When triclinic Tc3Te4Cl [P-1] is calculated with r²SCAN+rVV10, the V/N is 25.0 Å³ per atom.

When orthorhombic C7H7BF3KO [Pca2_1] is calculated with r²SCAN+rVV10, the V/N is 10.8 Å³ per atom.

When monoclinic Zn3AsI3 [Pm] is calculated with r²SCAN+rVV10, the conduction-band density-of-states effective mass is 0.18 mₑ, the effective density of states for electrons at T = 300 K is 1.9e+18 cm^-3, the energy separation to the next conduction band is 0.51 eV, the valence-band hole effective mass is 0.47 mₑ, the hole density-of-states effective mass is 0.87 mₑ and the effective density of states in the valence band at 300 K is 2e+19 cm^-3.

When K3PbIrO6 [R-3c] is calculated with r²SCAN, the separation of the two highest valence bands in the VBM spin channel is 0.37 eV.

We ran r²SCAN on HfTa2N [P4/nmm] and found that its plasma frequency is 4.65 eV, its RMS Fermi velocity is 4.61 ×10⁵ m/s, its resistivity–mean free path product (ρλ) is 11.5 ×10⁻¹⁶ Ω m², its minimum plasma energy ħω_p is 3.80 eV, its maximum Drude plasma frequency is 5.02 eV and its best-axis ρλ is 10.2 ×10⁻¹⁶ Ω m².

When orthorhombic NaFePO4 [Pnma] is calculated with HSE, the max. abs. magnetic moment per Fe atom (within atomic spheres) is 3.48 μ_B.

We ran r²SCAN+rVV10 shifted to the HSE06 gap on monoclinic RbTlAgCl3 [P2_1/m] and found that its photon energy at which the direct absorption coefficient reaches 1 μm⁻¹ is 3.82 eV, its calculated onset–gap separation (E_onset − E_gap) is 0.31 eV, its photon energy at which the direct absorption coefficient reaches 10 μm⁻¹ is 4.81 eV, its α at 589 nm (direct transitions only) is 0.00 per μm and its ideal solar cell efficiency for a 0.5 μm thick absorber with direct absorption only is 0.3 %.

When orthorhombic FrGdZnSe3 [Cmcm] is calculated with r²SCAN+rVV10, the minimum Zn–Se interatomic distance is 2.43 angstrom, the minimum Gd–Se interatomic distance is 2.88 angstrom and the minimum Fr–Se interatomic distance is 3.68 angstrom.